When diamond (Fd-3m) with 1.56% of the C atoms replaced by Sb (2.8×10²¹ cm⁻³) (periodically repeated neutral dopants, lattice constants fixed at the undoped r2SCAN values) is calculated with r2SCAN meta-GGA (remark: the same calculation in HSE06 missed its lab check), the [m_opt(SOC) − m_opt(no SOC)]/m_opt(no SOC) for the rigid-band pristine host with the same number of electrons is 0.0 %.
When an O atom (bonded to 3 In and 1 Zn; 2.51 Å from the defect) at an O vacancy (charge +2; the missing O was bonded to 3 In; nearest metals In at 2.1 Å, In at 2.3 Å, In at 2.4 Å, In at 3.0 Å and In at 3.2 Å) in a-InGaZnO (In:Ga:Zn = 5:1:6) is calculated with r2SCAN meta-GGA (remark: such values missed their lab check; a learned potential made the glass), the C_Q(¹⁷O) is 2.06 MHz and the electric-field-gradient (EFG) asymmetry η is 0.87.
When interstitial H near the Si(111)/Si3N4 interface (4.1 Å deep in the Si from interface 2, bonds to 2 Si at charge +1 vs. 1 Si at charge -1) is calculated with HISS (remark: one site in one model; its depth differs with its charge; the same calculation in HSE06 missed its lab check), the U_eff (q = 0) is 0.17 eV.
When the reaction CH3CCHC(CH3)O* → CH3CCHCCH3* + O* on Al-terminated NiAl(100) is calculated with optB88-vdW//rev-vdW-DF2 (remark: the same calculation in rev-vdW-DF2 missed its lab check; a lower path, on which other bonds change too, may exist), the barrier height from the adsorbed reactant to the transition state is 0.33 eV.
We ran HSE06 hybrid DFT on the Ti-vacancy pair (Ti_Zr–V_O) in baddeleyite (zirconium(IV) oxide) (lowest-energy configuration for each charge state) (remark: not checked against measurements) and found that its defect relaxation volume for q = 0 is -4.1 Å3.
We ran B3LYP-D4/C-PCM on hydrolytic Si–N scission by the acid H3O⁺(aq) in a Si(NH2)3-NH2 cluster representing silicon nitride (6 additional explicit water molecules, 1 M etchant, associative mechanism) (remark: this method missed its lab check; ωB97M-V's Si-N barriers are far below those from measured etch rates) and found that its Gibbs free energy at 25 °C of the upper point relative to the lower point (points taken from the ωB97M-V barrier) is 25.4 kJ mol⁻¹.
We ran HSE06 on r2SCAN geometries on a Zn atom (bonded to 4 O; 2.44 Å from the defect) at interstitial H (charge +1; as a hydroxyl; nearest metals Ga at 2.3 Å, Zn at 2.4 Å, Zn at 2.4 Å, Ga at 2.7 Å and Zn at 2.7 Å) in amorphous In-Ga-Zn oxide (In:Ga:Zn = 1:3:2) (remark: such values missed their lab check; a learned potential made the glass) and found that its ⁶⁷Zn quadrupolar coupling constant C_Q is -25.7 MHz.
When the etch step SF4(g) → F (on 1 W) + SF3 (on 1 O) (SF4 breaking its S-F bond) on clean m-WO3(001) (1.08 nm^2 surface supercell) is calculated with transition-state theory on rev-vdW-DF2//r2SCAN+rVV10 (remark: not checked against measurements; a higher saddle may lie on the way), the log10 of the reaction rate per free site (s⁻¹) from the gas at 1 Torr and 25 °C is -8.1, the log10 of the reaction rate per free site (s⁻¹) from the gas at 1 Torr and 250 °C is -4.6, the log10 of the reaction rate per free site (s⁻¹) from the gas at 1 Torr and 600 °C is -2.5, the lg(k/s⁻¹) at 25 °C, reactant already adsorbed is -7.9, the lg(k/s⁻¹) at 250 °C, reactant already adsorbed is 0.7 and the lg(k/s⁻¹) at 600 °C, reactant already adsorbed is 5.3.
We ran r2SCAN ΔSCF on r2SCAN+rVV10 geometries on a C atom (bonded to H and 2 C, and to N of the surface) of intact adsorbed RuCp2 on clean (10-10) surface of GaN (1.01 nm⁻² coverage) (remark: not checked against measurements; partly dissociated, with a bond stretched by over 18%) and found that its core-level C 1s binding-energy shift (relative to C bonded to H, 2 C and Ru in gaseous RuCp2) is 0.49 eV, its initial-state part of the C 1s shift (relative to C bonded to H, 2 C and Ru in gaseous RuCp2) is 1.77 eV and its final-state (screening) part of the C 1s shift (relative to C bonded to H, 2 C and Ru in gaseous RuCp2) is -1.28 eV.
We ran r2SCAN-D4//ωB97X-D3(BJ) (ωB97X-V for some structures) on the gas-phase ligand exchange RuCl2(CO)3 + Al(CH3)3 → Ru(CH3)Cl(CO)3 + Al(CH3)2Cl (remark: not checked against measurements) and found that its TS enthalpy at 298 K relative to separated reactants (singlet pathway, step 2 of 2) is -81.2 kJ mol⁻¹.
We ran r2SCAN meta-GGA on Bi on the Zn site in zinc-blende ZnS and found that its shortest Bi–S bond length, q = 0 is 2.62 angstrom, its magnitude of the Bi displacement from its lattice site for defect charge 0 is 0.72 angstrom, its shortest Bi–S bond length, q = -1 is 2.66 angstrom and its magnitude of the Bi displacement from its lattice site for defect charge -1 is 0.92 angstrom.
When S migration by the interstitial mechanism in rutile SnO2 (space group P42/mnm) (path: the lowest for long-range travel along one line, charge +2) is calculated with DFT (PBEsol) (remark: not checked against measurements), the diffusion energy barrier is 1.26 eV.
We ran r2SCAN+rVV10 on monoclinic (P21/c) HfO2 with Al on 6.25% of the cation sites and W on 3.12% of the cation sites (stress-free, one quasi-random Hf29Al2WO64 cell) and found that its average dynamical charge of Al, Born (transverse) is 3.46 e, its average dynamical charge of Hf, Born (transverse) is 5.13 e, its average dynamical charge of W, Born (transverse) is 6.53 e and its average dynamical charge of O, Born (transverse) is -2.54 e.
When W at the Σ27 (115)[1-10] symmetric tilt grain boundary in fcc Cu (substituting for Cu 2.0 Å from the boundary plane, one solute atom per 1.00 nm²) is calculated with r2SCAN meta-GGA (remark: this method missed its lab check), the ΔE_seg (bulk Cu substitutional reference, negative = exothermic segregation) is -0.09 eV.
We ran HSE06 on r2SCAN+rVV10 geometries on a freestanding Hf0.5Zr0.5O2 membrane with (101) faces and 8 cation layers, derived from the polar oIII polymorph (Pca2_1) (polar axis c, Hf and Zr in alternate planes, with 1 × (O replaced by N on the positive face and H⁺ added on the negative face) per 37 Å² cell) (remark: not checked against measurements; sensitive to the arrangement of H; the k-mesh can miss a band edge) and found that its EA (bulk band edge, positive polar face) is 1.88 eV.
When H interstitial near the o-HfO2(100)/a-SiO2 interface (6.1 Å deep on the o-HfO2 side of interface 2, +1 charge state bonded to 1 O, -1 charge state bonded to 2 Hf) is calculated with HSE06 hybrid DFT (remark: one site in one model; the H stays a proton, with its electrons on the stack's own atoms), the total spin magnetization in charge state 0 is 1 μ_B, the d_min of the H atom (bond to O, q = 0) is 1.038 angstrom, the IAO atomic charge of H for the defect in charge state 0 is 0.26 e and the max. Hirshfeld spin per atom (Hf, q = 0) is 0.25 μ_B.